{"formula": "ZrTiN2O", "sg": "Cm", "case": "uniaxial [100] strain of -1.6%", "xc": "MACE-MPA-0 (machine-learned potential)", "strain energy [meV per atom]": 0.645, "uniaxial stress (+ tensile, − compressive) [GPa]": -0.579}
{"formula": "Na4MnN2S", "sg": "P4/mmm", "xc": "PBEsol", "atomic volume [Å3/atom]": 15}